Computed values

Cu2Pt3 (space group P-3m1) was studied in PET-OMAD-S (machine-learned potential), where its formation energy from the elements equals 0.15 eV atom⁻¹.
As measured, Na2S (Fm-3m) has a formation enthalpy of -372 kJ/mol (cubic, 298 K). Within PET-OMAD-S (machine-learned potential), antifluorite Na2S (space group Fm-3m) is found to have a formation energy from the elements of -1.07 eV atom⁻¹.
HgZn4SSe4 (space group R3m, No. 160) was studied in r2SCAN+SOC (remark: doubtful: it includes the strain energy of another functional's geometry), where its formation energy from the elements equals -0.73 eV atom⁻¹.
When CdGeP2 (I-42d) is measured, the formation enthalpy is -97.2 kJ/mol, or -0.252 eV/atom. Within PET-MAD-S 1.6 (machine-learned potential), chalcopyrite cadmium germanium phosphide (space group I-42d, No. 122) is found to have a formation energy from the elements of -0.17 eV atom⁻¹.
Within GGA-PBEsol, WMo2S5Se (space group P3m1, No. 156) (remark: doubtful: it includes the strain energy of another functional's geometry) is found to have a formation energy from the elements of -0.96 eV atom⁻¹.
CaHg2Zn2Te5 (space group R3m, No. 160) was studied in r2SCAN+D3(BJ), where its formation energy from the elements equals -0.55 eV atom⁻¹.
Within GGA-PBEsol, Ta2MoSi (space group P42/mmc, No. 131) is found to have a formation energy from the elements of -0.37 eV atom⁻¹.
Within GGA-PBEsol, Mg2SeTe (space group R-3m, No. 166) is found to have a formation energy from the elements of -1.02 eV atom⁻¹.